At the GGA-PBEsol level, cubic dititanium carbide (space group Fd-3m, cubic) shows a mean density of states in a window of roughly ±0.4 eV centred on E_F of 0.528 states/eV per atom.
According to HSE06 hybrid DFT, a neutral Au-site vacancy in tetragonal RuAuZn2 (space group P4/mmm, tetragonal) (periodic cell with 32 atoms) has a mean density of states in a window of roughly ±0.4 eV centred on E_F of 0.305 states/eV per atom.
According to r²SCAN+rVV10, a freestanding sheet of tetragonal Bi2O2ClBr (space group P4mm, tetragonal) (2 layers thick) has a CBM effective mass of 0.27 m_e.
At the DFT-LDA level, a (11-20)-oriented rhombohedral ordered Mg0.8Zn0.2Se surface (space group R3m, rhombohedral) (8.3 Å thick layer) shows an IP of 6.25 eV.
At the r²SCAN+D3(BJ)-ATM level, a neutral In-site vacancy in tetragonal mercury indium sulfide (space group I4_1/amd, tetragonal) (periodic cell with 28 atoms) shows a net spin magnetic moment per cell of 3 Bohr magnetons and a highest spin magnetic moment among all atomic sites of 0.375 Bohr magnetons.
According to r2SCAN meta-GGA, a (111)-oriented cubic RhPt3 surface (space group Pm-3m, cubic) (4.5 Å thick layer) has a surface energy γ of 1.85 J m⁻².
At the r2SCAN meta-GGA level, a (100)-oriented monoclinic Ni3Cu4 surface (space group C2/m, monoclinic) (10.8 Å thick layer) shows a mean density of states in a window of roughly ±0.2 eV centred on E_F of 0.743 states/eV per atom, a spin polarization ratio near the Fermi energy of -50.33 % and a highest spin magnetic moment among all atomic sites of 0.810 Bohr magnetons.
According to r2SCAN meta-GGA, triclinic Al5B20CN24 (space group P1, triclinic) has an a of 6.533 Å, a lattice constant b of 8.009 Å and a c-axis lattice parameter of 8.024 Å.
At the AM05 level, the (110) surface of Ti4TaAl5 (space group P4/mmm) (7.9 Å film) (remark: doubtful: it includes the strain energy of another functional's geometry) shows a surface energy γ of 2.00 J m⁻².
At the GGA-PBEsol level, an Au atom occupying a Ni lattice site (site 3 of 3) in hexagonal CrNi7 (space group P-6m2, hexagonal) (substituted fraction x = 1/21) shows an a of 4.956 Å, a c-axis lattice parameter of 4.048 Å, an average distance from the dopant site to its 12 nearest neighbors of 2.546 Å and a relative change in volume per atom of 3.060 %.
At the r2SCAN meta-GGA level, a (11-20)-oriented rhombohedral ZnAlAsSe surface (space group R3m, rhombohedral) (4.0 Å thick layer) shows an IP of 6.04 eV.
At the HSE06 hybrid DFT level, a (101)-oriented tetragonal Ti2Co2In surface (space group P4/mbm, tetragonal) (10.7 Å thick layer) (remark: doubtful: it includes the strain energy of another functional's geometry) shows a surface energy γ of 2.05 J m⁻².
At the GGA-PBEsol level, a (001)-oriented tetragonal Ti4CrN5 surface (space group I4/mmm, tetragonal) (10.4 Å thick layer) (remark: not the ground state) shows a mean density of states in a window of roughly ±0.2 eV centred on E_F of 0.475 states/eV per atom, a spin polarization ratio near the Fermi energy of 8.45 % and a highest spin magnetic moment among all atomic sites of 1.933 Bohr magnetons.
According to optB88-vdW, a neutral Ir-on-Ga antisite in Ir7Ga (space group Fm-3m) (32-atom cell) has a mean density of states in a window of roughly ±0.4 eV centred on E_F of 0.828 states/eV per atom.
According to GGA-PBEsol, a (11-20)-oriented trigonal Ni2AuInSb surface (space group P3m1, trigonal) (4.2 Å thick layer) (remark: doubtful) has a mean density of states in a window of roughly ±0.2 eV centred on E_F of 0.820 states/eV per atom.
According to optPBE-vdW, a neutral Cu vacancy (site 3 of 3) in Rh3Cu5 (space group R-3m) (32-atom cell, Rh-rich) (remark: doubtful: it includes the strain energy of another functional's geometry) has a defect formation energy of 1.05 eV.
According to WC, a neutral O-site vacancy (next to 1 Hf and 2 Ti) in monoclinic Hf2TiGeO8 (space group P2/m, monoclinic) (24-atom supercell, elemental reference states) (remark: doubtful: it includes the strain energy of another functional's geometry) has a defect formation energy of 6.20 eV.
According to vdW-DF2, La2Rh2Pd (space group Immm) has a mean density of states in a window of roughly ±0.2 eV centred on E_F of 0.464 states/eV per atom.
At the r2SCAN meta-GGA level, a Sn atom occupying a Sb lattice site (site 4 of 4) in monoclinic Al3PSb2 (space group Pm, monoclinic) (substituted fraction x = 1/16) shows an a of 7.326 Å, a lattice constant b of 4.155 Å, a c-axis lattice parameter of 10.31 Å, an average distance from the dopant site to its 4 nearest neighbors of 2.642 Å and a relative change in volume per atom of 0.044 %.
At the r2SCAN meta-GGA level, a (11-20)-oriented rhombohedral BaMoF6 surface (space group R-3, rhombohedral) (15.9 Å thick layer) (remark: doubtful: the smearing may have much effect on the result) shows an IP of 4.96 eV.
At the vdW-DF2 level, orthorhombic Co2NiAl3 (space group Cmmm, orthorhombic) shows a calculated electronic band gap of 0.00 eV.
According to AM05, a neutral As-site vacancy in tetragonal Zr4AlAs (space group P4/mcc, tetragonal) (periodic cell with 24 atoms) has a mean density of states in a window of roughly ±0.4 eV centred on E_F of 0.876 states/eV per atom.
According to DSH, a Bi atom occupying a S lattice site (next to 3 Cd and 1 Mg) in monoclinic Mg2Cd3HgS6 (space group Cm, monoclinic) (substituted fraction x = 1/18) (remark: doubtful) has a calculated width of the largest electronic gap close to E_F of 0.906 eV and a calculated HOMO-LUMO gap of 0.906 eV.
At the MS1 level, a Sr atom occupying a La lattice site (site 2 of 2) in monoclinic La2YScO6 (space group Pm, monoclinic) (substituted fraction x = 1/8) shows a net spin magnetic moment per cell of 1 Bohr magnetons and a highest spin magnetic moment among all atomic sites of 0.109 Bohr magnetons.